monoclinic HfO2 (P21/c, monoclinic), complex of a nitrogen dopant on an oxygen site and a hydrogen interstitial, at the O site with 3 Hf neighbors (average distance 2.08 Å), spin moment 0 μB in the +2 charge state and 1 μB in the +1 charge state
functional: HSE06
remark: a lower electronic state was found; one charge is never the lowest (negative U); such energies were too low in their lab check
vertical emission energy for radiative capture of an electron by the defect in charge state +2: 0.18 eV